Computed values

Crystal; Space group; System; Method; Remark; Result
AgCuBr2; P3m1, No. 156; -; DFT (PBEsol); -; "harmonic average of the effective mass of holes over crystal directions 0.396 m_e; VRH shear modulus G 6.61 GPa; Hill-averaged Young's modulus 18.87 GPa; elastic constant C11 47.70 GPa; elastic constant C12 35.31 GPa"
YScAl2O6; P-3m1; -0.5% biaxial strain in the (10-10) plane; DFT (PBE); -; "harmonic average of the effective mass of holes over crystal directions 1.191 m_e; strain energy per atom 0.576 meV atom⁻¹; mean in-plane stress σ∥ (positive = tensile) -1.477 GPa"
ordered Sn1.5Si1.5N4; Pm, No. 6; biaxial ε∥ = -1.2%, (010) plane; DFT-LDA; doubtful; harmonic average of the effective mass of holes over crystal directions 2.418 m_e
tetragonal bismuth oxybromide; P4/nmm, No. 129; -; rev-vdW-DF2; -; harmonic average of the effective mass of holes over crystal directions 1.065 m_e
TaNbO5; P2/m, No. 10; biaxial ε∥ = +1.5%, (001) plane; DFT (PBEsol); doubtful; harmonic average of the effective mass of holes over crystal directions 5.284 m_e
ordered In0.5GaAl0.5O3; Cm, No. 8; +1% uniaxial strain parallel to [001]; DFT (PBE); -; "harmonic average of the effective mass of holes over crystal directions 3.008 m_e; strain energy per atom 0.697 meV atom⁻¹; uniaxial tensile stress (negative in compression) 2.074 GPa"
InSc2BN4; Cm; +1.5% biaxial strain in the (010) plane, other dimensions held; r2SCAN meta-GGA; doubtful; harmonic average of the effective mass of holes over crystal directions 0.345 m_e
ordered InGa0.5Al0.5O3; R3, No. 146; external pressure of 2 GPa; PBE+D3; -; harmonic average of the effective mass of holes over crystal directions 1.955 m_e